Computed values

orthorhombic potassium niobate was studied in LMBJ, where its electron band mass equals 0.67 m₀.
A15 W3Si was studied in PBEsol, where its density of states within about 0.4 eV of the Fermi energy equals 0.434 states/eV per atom.